First-principles data

formula, symmetry, system, method, remark, result
dimerized Si(100)-(2×1) surface saturated with one H atom per dimer atom, -, "reaction Ru(C6H6)(chd) → RuC12H14(H)* (in which its Ru-C bond parts, with what it took from the surface in brackets; Ru(C6H6)(chd) = (benzene)(1,3-cyclohexadiene)ruthenium), in-plane cell area 1.18 nm²", r2SCAN+rVV10, -, Ru–C separation at the saddle point for the bond that breaks 2.85 Å; lower bound on ν_imag of the transition state 139 cm⁻¹
the reaction CO2* → CO* + O* on Al/Ir-terminated IrAl(110), -, -, harmonic transition-state theory on optB88-vdW//rev-vdW-DF2, the same calculation in rev-vdW-DF2 missed its lab check on barriers, "200 °C forward rate constant, log10(k/s⁻¹) 11.4; 300 °C forward rate constant, log10(k/s⁻¹) 11.8; 400 °C forward rate constant, log10(k/s⁻¹) 12.1; 300 °C reverse rate constant per site at unit coverages, log10(k/s⁻¹) -1.1; reactive sticking coefficient at 300 °C (log10) -0.5"
bixbyite In2O3, Ia-3, "F incorporated on the O sublattice (F_O), charge state +1, C1 symmetry", HSE06 at r2SCAN's lattice, -, average distance between the defect F atom and 2 neighboring In atoms 2.263 Å
aqueous cleavage of the Si-O bond of SiH2(SiH3)-OH (a cluster model of silicon) by HF2⁻, -, "3 extra explicit H2O, [etchant] = 1 M, associative pathway", DLPNO-CCSD(T)/CBS//B3LYP-D4 plus ωB97M-V/SMD solvation, this method missed its lab check, "effective activation Gibbs energy at 25 °C (maximum rise above the lowest preceding minimum, reactants included) 62.0 kJ mol⁻¹; log10 of the Eyring rate constant per bond (s⁻¹) at 25 °C and 1 M etchant 1.9"
gas-phase ion-pair formation e⁻ + GeMe2Cl2 → GeMe2Cl⁺ + Cl⁻ + e⁻, -, -, CCSD(T)//ωB97X-D3(BJ), not checked against measurements, thermochemical reaction threshold ΔE(0 K) 7.72 eV
cubic diamond (C), -, "substitutional Li atom (Li_C), charge state +1, 2 unpaired electrons, off-center Li, free-carrier scattering neglected, defect concentration 1 × 10²⁰ cm⁻³", HSE06 (partly with r2SCAN force constants) + T-matrix and Boltzmann transport, "the same calculation in r2SCAN missed its lab check on dopants that give free carriers; leaves out scattering by the defect's spin or reorientation; from a small supercell, whose images affect the defect strongly; rough, as a distortion around the defect is nearly unstable", phonon thermal conductivity at 300 K with the defect's mass mismatch but unchanged force constants 2240 W/(m K); lattice thermal conductivity κL at 300 K including only the force-constant perturbation of the defect 679 W/(m K)
the Σ3 (110)/(114)[1-10] asymmetric tilt grain boundary in CsCl-type RuAl, -, -, r2SCAN, -, minimum Al-Al distance 2.49 Å; shortest Al–Ru interatomic distance 2.42 Å; minimum Ru-Ru distance 2.32 Å
Er-doped tetragonal (P42/nmc) HfO2 with Er on 18.8% of cation sites and compensating vacancies on 4.69% of O sites, -, "zero pressure, one Hf26Er6O61 SQS", r2SCAN+rVV10, "this method missed its lab check; the tetragonal cell is distorted, and is tetragonal only on average; the cell is held, and may deform if free; nearer to cubic than to tetragonal", "tr(ε^S)/3 (static, relative) 37.0; minimum principal static dielectric constant (clamped, constant strain) 24.8; intermediate principal value of the clamped static dielectric tensor 27.2; highest principal static relative permittivity at constant strain 59.0"